Computed values

zinc-blende cadmium sulfide, substitutional magnesium impurity at the cadmium site (Mg_Cd) by r²SCAN with HSE06 band edges → sole stable charge state 0.00 e
oxygen interstitial (O_i) in amorphous Ga2O3, charge -1, with O bonded to Ga at 1.84 Å, Ga at 1.86 Å by r2SCAN (remark: a learned potential made the glass) → net Bader charge of that oxygen atom -1.01 e
HCl-mediated Ti–O bond scission in the TiO2 model cluster Ti(OH)2F-OTi(OH)3 in water, microsolvated by 3 additional H2O, c(preassociated etchant) = 1 mol/L, entering ligand first adds to the metal center by ωB97M-V/SMD//B3LYP-D4 (remark: this method missed its lab check; includes the metal's uptake of water; the metal may hold too few waters; forms with a further bridge, which can be much lower, were left out) → electronic energy change from the isolated reactants to the product complex -69.9 kJ/mol
H2Se/H/Si0.5Ge0.5(100)-(2×1) with 1 ML H, i.e. one H per surface dimer atom, intact molecule, surface coverage 0.82 nm^-2 by r²SCAN+rVV10 (remark: not checked against measurements; one random arrangement of the alloy) → energy of adsorption, negative when adsorption is favorable -0.22 eV
gaseous BH2(OH2), name: aquadihydridoboron by binary-encounter-Bethe (BEB) theory on Hartree-Fock orbitals with an ωB97M-V threshold (remark: not checked against measurements) → total ionization cross section at an incident electron energy of 50 eV 5.51 Å², total ionization cross section at an incident electron energy of 70 eV 5.68 Å², total ionization cross section at an incident electron energy of 100 eV 5.43 Å², total ionization cross section at an incident electron energy of 200 eV 4.24 Å², total ionization cross section at an incident electron energy of 500 eV 2.47 Å², total ionization cross section at an incident electron energy of 1000 eV 1.50 Å²
hexagonal ruthenium (P63/mmc), constant hydrostatic P = −2 GPa, tension ∥ [2-1-10], other σ_ij relaxed, σ and ε referenced to the state under P alone by r2SCAN → transverse strain ε_[0001] under an applied tensile strain of 13.8% -3.3 %, transverse strain ε_[0001] under an applied tensile strain of 15% -3.7 %
(2×1)-reconstructed Si(100) surface with each dimer atom capped by a single H, band of the antisymmetric Si-Cl stretch of Cl bonded to Si (one mode per cell) at the reacting site after the step Si-H* + Si(nPr)Cl3 → Si-Si(nPr)Cl2* + HCl, simulation cell of 1.2 nm² by r²SCAN+rVV10 (remark: not checked against measurements; this method's intensities are noisy on Si and Ge, and weak ones by twofold or more; the product may have lower forms) → IR intensity per cell from the dynamic dipole normal to the surface 3.4 km/mol
hydroxylated monoclinic ZrO2(-111) surface (4.5 bridging OH/nm²), surface Zr atom (bonded to 6 O, and to O of the adsorbate; 1.5 Å below the adsorbate-free surface's top heavy atom) beside the adsorbed product of the step (O)2Zr(C5H5)(NMe2)* + H2O → (O)2Zr(C5H5)(OH)* + HNMe2 (earlier: ZrCp(NMe2)3 binds at O-H and loses NMe2 as HNMe2, then the grafted group loses NMe2 as HNMe2 to another O-H), coverage 0.75 × 10¹⁴ cm⁻² by r²SCAN ΔSCF on r²SCAN+rVV10 geometries (remark: its lab check passed, but had no case like this; its calibration, in a metal, may not carry over; the product may have lower forms; less sure for a transition metal in a compound) → Zr 3d5/2 BE (vs. E_vac of the adsorbate-free surface, one-point calibration to experiment) 186.15 eV